First-principles data

Calculations on La2Ti2O7 (lanthanum dititanate) (space group P2_1) with PBEsol yield a harmonic mean of the directional hole effective masses of 2.011 m0.

With optB88-vdW, we obtain for O1-NiO2 (space group P-3m1) (+1.6% uniaxial strain along [1-100], other dimensions held) (remark: doubtful: it relaxed to a cell whose proportions differ from the given one's by over 8%) a harmonic mean of the directional hole effective masses of 3.201 m0, a strain energy of 2.717 meV/atom and a σ (uniaxial, tension positive) of 5.452 GPa.

Calculations on VSc2AsO8 (space group I-4) (+2% uniaxial strain along [001], other dimensions held) with r²SCAN (remark: doubtful) yield a harmonic mean of the directional hole effective masses of 2.634 m0.

With LDA, we obtain for SnLi2GeS4 (space group Cm) (-1.5% biaxial strain in the (100) plane, other dimensions held) (remark: doubtful) a harmonic mean of the directional hole effective masses of 0.597 m0.

With PBEsol, we obtain for LT-PtTiGe (+0.75% uniaxial strain along [110]) a harmonic mean of the directional hole effective masses of 0.656 m0, a strain energy of 0.549 meV/atom and a σ (uniaxial, tension positive) of 1.366 GPa.

With PBEsol, we obtain for ZrMg2GeO6 (space group R3) a harmonic mean of the directional hole effective masses of 2.539 m0, a VRH shear modulus G of 98.29 GPa, an aggregate Young's modulus Y (VRH) of 250.4 GPa, an elastic constant C11 of 325.3 GPa and an elastic constant C12 of 130.0 GPa.

With HSE06+D3, we obtain for C28H26Pb2 (space group P-1) (remark: doubtful) a harmonic mean of the directional hole effective masses of 5.415 m0.

Calculations on Ti2SiGeO8 (space group I-4m2) (on the lattice of Zr2SiGeO8) with PBEsol yield a harmonic mean of the directional hole effective masses of 2.502 m0 and a median photon energy hν for optical transitions of 4.871 eV.